Calculations on calcium-doped Hf0.5Zr0.5O2 in the polar Pca2_1 phase, Ca on 3.12% of cation sites with compensating V_O on 1.56% of O sites ((111) thin film, in-plane biaxial strain -3%, one Zr16Hf15CaO63 quasirandom supercell, homogeneous ferroelectric switching along the Pbcm path in which O²⁻ penetrates the cation planes) with r2SCAN+rVV10 yield a volume per cation at the transition state of 32.04 Å3 and a calculated bandgap energy (at the transition state) of 3.78 eV. Calculations on Rh(100) + 0.9 O/nm² (adsorbed on the bare surface) (surface area of 1.15 nm² per cell) with r2SCAN+rVV10 (remark: from a provisional projection; its electronic state is in doubt) yield an arithmetic mean of the O-Rh ICOHP over added O atoms bonded to 4 Rh of -2.26 eV and a mean ICOBI per O–Rh bond, added O with 4 Rh neighbors of 0.33. Calculations on a C atom (bonded to 6 Ti at 2.02 to 2.21 Å; 3.0 Å from the defect's centre; 1.9 Å into the electrode from the electrode's outer plane) at interstitial O (4.1 Å into the electrode from the electrode's outer plane) in a stack of Ti3AlC(001)/monoclinic HfO2(001)/Ti3AlC(001) with PBEsol ΔSCF on r2SCAN geometries (remark: atoms' shifts narrowly missed their lab check; one small model of the interface; the stack's own moments are left out) yield a C 1s CLS vs. the same atom with the defect absent of 0.05 eV, an initial-state contribution to the C 1s core-level shift relative to the same atom without the defect of 0.06 eV and a contribution of final-state screening to the carbon 1s XPS shift compared with the same atom without the defect of -0.01 eV. With DLPNO-CCSD(T)/CBS//B3LYP-D4 plus ωB97M-V/SMD solvation, we obtain for H2SO4 + Ge(OH)3(OSiH3) → S(O)2(OH)(OGe(OH)3) + SiH3(OH) in water (1 M in pure H2O, no dissociation, no explicit solvent waters) (remark: checked against only a few measurements) a G(products) − G(reactants) at 25 °C of 7.0 kJ mol⁻¹. With r2SCAN+rVV10, we obtain for one Ta atom on free-standing monolayer 1H-WSe2 with one Se vacancy in the upper face (where it lands from below) (remark: this method missed its lab check) an atom height above the monolayer mid-plane of -3.59 angstrom. Calculations on an ordered monolayer of the phosphonic acid C8H19O3P (R-PO(OH)2 → RPO3H* + ½ H2, R = octyl) on clean Au(111) (surface density 3.43 molecules per nm², 1 in each cell) with rev-vdW-DF2 (remark: this kind of calculation missed its lab check; without the herringbone reconstruction) yield a d_SAM (top uncoated-surface atom to top adsorbate atom, excl. H) of 9.3 angstrom. Calculations on t-phase HfO2 (space group P42/nmc) with 6.25 cation% Si (epitaxially strained to the (111) plane of the polar phase at +3% biaxial strain, in its own lowest-energy orientation, single Hf30Si2O64 SQS) with r2SCAN+rVV10 (remark: the tetragonal cell is distorted, and is tetragonal only on average) yield an ECN(Si) of 4.0, an average bond length of Si of 1.664 angstrom, an ECN(Hf) of 6.4, an average bond length of Hf of 2.125 angstrom, an ECN(O) of 3.0 and an average bond length of O of 2.067 angstrom. Calculations on scandium-doped Hf0.5Zr0.5O2 in the polar Pca2_1 phase, Sc on 6.25% of cation sites with compensating V_O on 1.56% of O sites (epitaxially strained to the (001) plane of the polar phase at -3% biaxial strain, in its own lowest-energy orientation, single Hf15Zr15Sc2O63 SQS) with HSE06 on r2SCAN+rVV10 geometries (remark: not checked against measurements) yield an energy referenced to the polar Pca21 film of -64.7 meV per formula unit. Calculations on the reaction HfCl4 → HfCl3* + Cl* at a full inhibitor layer of butanethiol (bound by BuSH + OH* → C4H9S* + H2O; 5.2 per nm²) on amorphous InGaZnO4 surface with an OH density of 6.9 nm⁻² (A = 1.16 nm² per cell) with r2SCAN+rVV10 (remark: not checked against measurements; a surface atom is drawn up, over an unknown barrier; in the adsorbed product the ligand only bridges to the surface; one patch of a glass that a learned potential made; the slab has a lower form) yield an energy change of reaction from isolated reactants to adsorbed products of -0.28 eV. With r2SCAN+rVV10, we obtain for the 2-cation-layer rutile (P42/mnm) GeO2(110) slab in vacuum (nothing adsorbed on either face) (remark: this method missed its lab check) a surface relaxation of the metal-layer spacing d_1,2 compared with the bulk crystal (first layer outermost, mean of both surfaces) of 2.1 %. Calculations on the reaction C6H13* → C6H12 + H* at a full inhibitor layer of hexanethiol (bound by HexSH → C6H13* + S* + ½ H2; 2.6 per nm²) on bare Mo(110) (1.54 nm² cell) with rev-vdW-DF2//r2SCAN+rVV10 (remark: r2SCAN+rVV10 missed its lab check on layers' densities and losses) yield an activation energy of 0.29 eV, a reaction energy to the adsorbed products of 0.03 eV, a reaction energy ΔE, products fully separated of 1.21 eV and a desorption energy of the gaseous by-product of 1.18 eV. Calculations on the reaction PhCOOH → C7H5O2* + H* (by O-H scission, with the H going to the surface's N; PhCOOH = benzoic acid) on clean (100)-oriented TiN surface (in-plane cell area 1.16 nm², pressure of the gas 10 Pa) with transition-state theory on optB88-vdW//r2SCAN+rVV10 (remark: r2SCAN+rVV10 missed its lab check on sticking probabilities; a structure isn't fully relaxed; the path was followed in a higher electronic state) yield an Arrhenius activation energy for reaction from the adsorbed state (250 °C) of 0.14 eV, a log10 k_fwd (k_fwd in s⁻¹, adsorbed reactant) at 250 °C of 11.5, a log kb (base 10, backward reaction, s⁻¹) at 250 °C of 7.9 and a log10 of forward reaction events per site per second at 250 °C, disregarding the reverse reaction of 4.3. Calculations on yttrium-doped Hf0.5Zr0.5O2 in the polar Pca2_1 phase, Y on 12.5% of cation sites with compensating V_O on 3.12% of O sites (one Hf14Zr14Y4O62 quasi-random supercell as a single-domain (001) film, equibiaxial strain of +2%, Voigt axes set with 1 on the long axis and 3 on the polarization vector counted from the fluorite structure) with r2SCAN+rVV10 (remark: not checked against measurements) yield a piezoelectric charge constant d33,f of a clamped film, perpendicular to the film plane of -4.61 pm/V. With ωB97M-V//ωB97X-D3(BJ), we obtain for the breakup of the free negative ion SF3Cl⁻ into SF3 and Cl⁻ fragments (remark: not checked against measurements) a ΔE_diss(0 K) of 1.05 eV. Calculations on the gas-phase dissociative ionization e⁻ + SiClBr2 → SiBr2 + Cl⁺ + 2 e⁻ with B2GP-PLYP-D3(BJ)//ωB97X-D3(BJ) (remark: not checked against measurements) yield a minimum energy thermochemically required for the reaction at 0 K of 15.75 eV. Calculations on HfO2:Si (non-polar orthorhombic, Pbcn) with Si at 6.25% of cation sites and 1.56% uncompensated vacancies on the O sites (σ = 0, single SQS configuration, Hf30Si2O63) with PBEsol (remark: not checked against measurements) yield an energy relative to the polar o-phase (Pca2_1) of 49.0 meV per formula unit. With r2SCAN+rVV10, we obtain for tetrakis(dimethylamido)hafnium adsorbed on a full inhibitor layer of trimethoxy(propyl)silane (bound by Si(nPr)(OMe)3 + H* → SiC5H13O2* + CH4O; 2.8 per nm²), less one molecule per cell, on amorphous SiO2 with 4.1 OH per nm² (1.45 nm² cell) (remark: not checked against measurements; one patch of a glass that a learned potential made; the slab has a lower form) a molecular E_ads, negative for exothermic adsorption of -0.89 eV. Calculations on SiF4 adsorbed on Ni-terminated δ-Ni2Si(100) (axes b < a < c) with RPBE//rev-vdW-DF2 (remark: the same calculation in rev-vdW-DF2 missed its lab check) yield an Ead (negative = bound) of 0.12 eV and a formation energy taking HF(g), SiH4(g) and H2(g) as reference states of -4.51 eV. With r2SCAN (VASP), we obtain for Ga-site Y at the (111) ISF in GaAs (F-43m) (0 charge state, referenced to the corresponding site in the bulk) (remark: not checked against measurements) a segregation energy in a hexagonally stacked layer 0.4 Å from the fault centre towards the cation face of -0.199 eV, a site energy E_site in hexagonal (ABA) stacking at a distance of 2.9 Å from the central plane of the fault in the anion-face direction of -0.080 eV, a segregation energy in a cubic-stacked layer 3.7 Å from the fault centre towards the cation face of -0.126 eV and a segregation energy in a cubic-stacked layer 10.2 Å from the fault centre towards the cation face of -0.002 eV. Calculations on the reaction NiCl2* + Si* → NiCl* + SiCl* on Ni/Si-terminated NiSi(111) with RPBE//rev-vdW-DF2 (remark: this method puts whole depositions too far uphill) yield a reaction energy E_rxn, non-interacting separate adsorbates of -0.55 eV. Calculations on the Sn–H complex (Sn_Si–H_i) in diamond cubic Si (Fd-3m) (total magnetic moment 1 μB for q = 0 and 0 μB for q = -1) with HISS + one-dimensional multiphonon theory with HSE06 coupling (remark: one charge is never the lowest (negative U); from an extrapolated curve; other routes probably dominate; such values missed their lab check badly, and real capture can be far faster) yield a direct multiphonon electron capture cross-section at 300 K, charge state 0 of 3e-20 cm². Calculations on a Ti interstitial (Ti_i) in m-HfO2 (charge +3, spin 1/2, about C1 symmetry, nucleus: Hf with 7 O at 2.00 to 2.29 Å, 3.17 Å from the atom with the most spin) with HSE06 (remark: hardly checked against measurements for such a metal; the isotropic part lacks core polarization) yield a ¹⁷⁷Hf A-tensor eigenvalue of smallest magnitude of 10.0 MHz, a ¹⁷⁷Hf HFC principal value Aii (second largest in magnitude) of 10.5 MHz and a largest-magnitude principal value of the ¹⁷⁷Hf hyperfine tensor of 11.4 MHz. With rev-vdW-DF2 with HSE06 band edges, we obtain for Cd at the Sn position (Cd_Sn) in tetragonal rutile SnO2 (chemical potentials referenced to the elemental phases) (remark: not checked against measurements) an energy of defect formation with the Fermi level at the gap centre of 5.67 eV and a most stable charge state with the Fermi level at midgap of -1 e. Calculations on the aqueous conversion of [Cu(C6H6O7)(H2O)3] (octahedral, doublet, ligand bound by 1 alcohol OH and 2 carboxyl O, protonated at carboxyl O and coordinated alcohol O) to [Cu(C6H6O7)(H2O)2] (square pyramidal, doublet, ligand bound by 1 alcohol OH and 2 carboxyl O, protonated at carboxyl O and coordinated alcohol O) (balanced by liquid water; ligand, in any protonation state: citrate) with PBE0-D3(BJ)/SMD//B3LYP-D4 with no outer waters (remark: not checked against measurements) yield a standard Gibbs free energy change at 25 °C of -5.8 kJ mol⁻¹. Calculations on an In atom (bonded to 6 O; 3.95 Å from the defect) at an O vacancy holding one H (charge -1; as H on metal; the missing O was bonded to 2 In, 1 Ga and 1 Zn; nearest metals In at 1.8 Å, In at 1.9 Å, In at 2.7 Å, In at 3.3 Å and Ga at 3.6 Å) in In-Ga-Zn oxide (amorphous, 5:1:3 metal atomic ratio) with HSE06 on r2SCAN geometries (remark: such values missed their lab check, which had only other elements; a learned potential made the glass; it may ionize in a larger cell; metals trap two of the electrons, and in HSE06 such forms are almost never as stable as charge +1) yield a ¹¹⁵In quadrupolar coupling constant C_Q of -243 MHz. Calculations on an In atom (bonded to 6 O; 3.65 Å from the defect) at an O vacancy (charge +2; the missing O was bonded to 1 In and 3 Zn; nearest metals In at 2.1 Å, Zn at 2.3 Å, Zn at 2.5 Å, Zn at 2.8 Å and Ga at 3.4 Å) in In-Ga-Zn oxide (amorphous, 1:1:2 metal atomic ratio) with HSE06 on r2SCAN geometries (remark: such values missed their lab check, which had only other elements; a learned potential made the glass) yield a ¹¹⁵In quadrupolar coupling constant C_Q of -303 MHz. Calculations on CH3C(CH3)O(ads) → CH3C(CH2)O(ads) + H(ads) on the Cu(111) surface with harmonic transition-state theory on optB88-vdW//rev-vdW-DF2 (remark: the same calculation in rev-vdW-DF2 missed its lab check on barriers) yield a log10(kf/s⁻¹) at 200 °C of 3.0, a log10(kf/s⁻¹) at 300 °C of 4.6, a log10(kf/s⁻¹) at 400 °C of 5.7, a base-10 logarithm of the per-site reverse rate constant in s⁻¹ at 300 °C and unit coverages of 8.3 and a reactive sticking coefficient at 300 °C (log10) of -7.5. With LDA on r2SCAN+rVV10 geometries, we obtain for a free-standing (001) slab of polar orthorhombic (Pca21) ZrO2 with 6 cation layers (polar axis along c, 1×2 supercell (53 Å²) with 2 OH⁻ adsorbed on the positive surface and 2 H⁺ on the negative, 1 Si substituting for Zr in the positive surface's outermost cation layer) (remark: not checked against measurements) a Si incorporation energy with uptake of α-cristobalite SiO2 and release of monoclinic ZrO2 of -0.011 eV per Si. Calculations on a periodic (001) heterostructure of alternating B1-phase MgO and BeO layers (space group P21, fully relaxed cell, 3/1 cation-plane repeat) with r2SCAN+rVV10 (remark: not checked against measurements; functionals give different space groups) yield an average Mg bond length of 2.084 angstrom, a shortest Mg bond length of 1.989 angstrom, an effective co-ordination number of magnesium of 5.9, a max. Mg displacement from ideal site of 0.12 angstrom, an average Be bond length of 1.591 angstrom and a shortest Be bond length of 1.557 angstrom. With LAK on r2SCAN geometries, we obtain for Ge (Fd-3m) with Te on 3.12% of the Ge sites (1.4×10²¹ cm⁻³) (periodic array of neutral dopants, at the undoped r2SCAN lattice, no spin-orbit coupling, conduction band edge taken at L) (remark: not checked against measurements) a calculated band gap of the pristine host of 0.754 eV. Calculations on atomic F adsorbed on fluorinated MgO(111), with 13.1 bridging F per nm² (coverage 1.09 per nm²) with r2SCAN+rVV10 (remark: the gap nearly closes, so it's sensitive to the cell and method; a bond of the surface opens) yield an adsorption energy contribution from nonlocal vdW correlation of 0.04 eV, a zero-point energy change upon adsorption (ΔZPE) of 0.04 eV and a highest harmonic ν̃ of the adsorbate of 655 cm⁻¹. With PBE0-D3(BJ), we obtain for the gas-phase reaction GaCl2(NHiPr) → GaCl2(NH2) + propene an imaginary frequency of the transition state (absolute value) of 1671 cm⁻¹, a dTS(C-H), breaking bond of 1.656 angstrom, a dTS(N-C), breaking bond of 1.541 angstrom and a transition-state N-H bond length (bond being formed) of 1.160 angstrom.